[DFT-PBEsol] Sr₄MoWO₈ (strontium molybdenum tungsten oxide) [Cmmm, No. 65] (remark: doubtful): heat of formation = -2.6 eV per atom
[DFT-PBEsol] YFe6Si6 [P6/mmm]: density of electronic states g(E) within roughly 0.4 eV on either side of the Fermi level = 0.791 states/eV per atom, spin polarization ratio near the Fermi energy = -48.62 %, maximum spin magnetic moment on a single atom = 1.177 Bohr magnetons
[DFT (LDA)] Ag₂MnF₆ (silver manganese fluoride) [C2/m, No. 12]: maximum spin magnetic moment on a single atom = 2.930 Bohr magnetons
[DFT-PBEsol] Mn₃GaN (manganese gallium nitride) [Pm3̄m, No. 221], In-on-Ga substitution (InGa), 1/7 substitution: density of electronic states g(E) within roughly 0.4 eV on either side of the Fermi level = 0.786 states/eV per atom, spin polarization ratio near the Fermi energy = -14.90 %, total spin magnetic moment of the cell = 20.3 Bohr magnetons, maximum spin magnetic moment on a single atom = 0.980 Bohr magnetons
[PBEsol+DMFT] Y₄FeGa₁₂ intermetallic [Im3̄m, No. 229], neutral vacancy on the Y sublattice (VY), 34-atom simulation cell: largest persistent d-electron local moment in the paramagnet = 1.276 Bohr magnetons, largest instantaneous d-shell magnetic moment = 2.060 Bohr magnetons
[MACE-MPA-0 (machine-learned potential)] RhCo8 [I4/mmm]: atomic volume = 11 Å³ per atom
[DFT-PBEsol] Hf₅Fe₄Ga intermetallic [P4/mmm, No. 123], (110) slab, 8.8 Å thick: magnetization M = 0.1 μB per atom
[DFT-r2SCAN] NbVMo6 [P4/mmm], Zr substituting for Nb, 1 in 4: density of electronic states g(E) within roughly 0.4 eV on either side of the Fermi level = 0.545 states/eV per atom
[PET-MAD-S 1.6+D3(BJ) (machine-learned potential)] Sc₂AlInSe₆ (scandium aluminum indium selenide) [Cm, No. 8]: heat of formation = -1.3 eV per atom
[DFT-r2SCAN] LaCoC (lanthanum cobalt carbide) [P4₂/mmc, No. 131], neutral H interstitial defect (Hᵢ), 24-atom host supercell, chemical potentials taken from the elemental phases: formation energy E_f = -0.6 eV
[DFT-r2SCAN] Na₄Au₂AsSb [Amm2, No. 38]: unit-cell parameter a = 5.850 Å, b = 9.028 Å, c-axis lattice parameter = 7.298 Å
[PET-OMat-S (machine-learned potential)] MnFe₂Ge (manganese iron germanide) [F4̄3m, No. 216]: compression modulus = 75 GPa